Simulation summary

| Compound | Space group | Case | Functional | Remark | Result |
|---|---|---|---|---|---|
| NpNi₄Cd | F4̄3m | - | r²SCAN | - | mean binding energy of H in the voids 0.11 eV per atom; swelling on filling with H 6.0 %; H atoms taken up per formula unit 1; energy above rivals once filled with H 38 meV per atom; mean binding energy of the H that fills it 0.11 eV |
| HoMg | Pm-3m | - | r²SCAN | 4f levels left out | mean binding energy of H in the voids 0.67 eV per atom; swelling on filling with H 12.5 %; H atoms taken up per formula unit 4; energy above rivals once filled with H 70 meV per atom; mean binding energy of the H that fills it 0.67 eV |
| GdNiSi | P6̄m2 | element: H | r²SCAN | - | mean binding energy of H in the voids 0.54 eV per atom; swelling on filling with H 1.9 %; energy above rivals once filled with H 102 meV per atom; volume that each H atom adds 1.1 Å³; mean binding energy of the H that fills it 0.54 eV |
| β-TiCu₃ | - | - | r²SCAN | - | mean binding energy of H in the voids -0.12 eV per atom; swelling on filling with H 10.7 %; H atoms taken up per formula unit 2; energy above rivals once filled with H 246 meV per atom; mean binding energy of the H that fills it -0.12 eV |